Computed values

| Crystal | Space group | Functional | Remark | Result |
|---|---|---|---|---|
| Zr5SSe9 | #156 | rVV10 | - | second-order elastic constant C33 44.14 GPa; second-order elastic constant C44 11.12 GPa; Hill-averaged Poisson ratio 0.239 |
| Ni3Al | I4/mmm | HISS | doubtful: it relaxed to a cell whose proportions differ from the given one's by over 8% | V/N 10.9 Å^3/atom |